Compound  Case  Theory  Remark  Result
polar orthorhombic ZrO₂ (space group 29) with cation-site Al at 12.5% and compensating O vacancies on 3.12% of the O sublattice  stress-free, one quasi-random Zr28Al4O62 cell, uniform polarization reversal through the tetragonal structure  HSE06 on r2SCAN+rVV10 geometries  not checked against measurements; the polar phase is strongly distorted; the reversed state isn't stable  energy barrier to the tetragonal phase 8.8 meV per formula unit
hydroxylated m-ZrO₂(1̄11) slab carrying 4.5 bridging OH per nm²  reaction O-H* + Ru(tmm)(CO)3 → O-Ru(CO)3(tmm·H)* (Ru(tmm)(CO)3 = tricarbonyl(trimethylenemethane)ruthenium) at a full inhibitor layer of trimethoxy(propyl)silane (bound by Si(nPr)(OMe)3 + H* → SiC5H13O2* + CH4O; 2.3 per nm²), less one molecule per cell,, 1.33 nm² cell, gas at 10 Pa  transition-state theory on HSE06-D3(BJ)//r2SCAN+rVV10  not checked against measurements; from a constrained structure, not a true saddle; the true top may be higher; with estimated vibrations  Arrhenius activation energy of the reaction from the adsorbed state at 250 °C 1.25 eV; log10 of the forward rate constant from the adsorbed state (s⁻¹) at 250 °C 0.5; log10 of the rate constant of the reverse reaction in s⁻¹ at 250 °C 8.8; log10 of the forward turnover frequency in s⁻¹ at 250 °C, neglecting the reverse reaction -1.4